DFT results

Within PET-OMat-S (machine-learned potential), CuY2Ge6 (space group No. 38) (+2% uniaxial strain along [010]) is found to have a volume per atom of 20.0 Å³ per atom. Within PET-OMat-S (machine-learned potential), Mn2AgAl3 (space group P4/mmm) is found to have a frequency of the lowest Γ-point optical mode (negative values denote imaginary frequencies) of 66.13 1/cm. Within r²SCANh, LuHBrI (space group P-3m1) is found to have a theoretical bandgap energy of 4.17 eV. Within DFT-r2SCAN, SnAu2Ga5Sb (space group No. 44) is found to have a DOS near EF (about ±0.2 eV) of 0.401 states/eV per atom.